Simulation summary

* α-cristobalite SiO2(101) slab with 4.9 single Si–OH groups per square nanometer of surface, reaction Y-O-H* + GaMe3 → Y-O-GaMe2* + CH4 (next cycle's ligand exchange; following O-H* + YCp3 → O-Y(C5H5)2* + CpH and then O-Y(C5H5)2* + H2O → O-Y(C5H5)(OH)* + CpH and then O-Y(C5H5)(OH)* + H2O → O-Y(OH)2* + CpH; the grafted Y is bonded to three O and one OH of the surface), computational cell spanning 1.63 nm^2: RPBE//r2SCAN+rVV10 (remark: not checked against measurements; a surface group had already gained or lost an atom, unlike in the equation; the starting fragment isn't quite the equation's) adsorption energy before reaction (negative if bound) -0.39 eV, reaction energy (from the separated reactants to the separated products) -1.04 eV, reaction energy (from the separated reactants to the adsorbed products, before desorption) -0.98 eV, desorption energy of the gaseous product -0.06 eV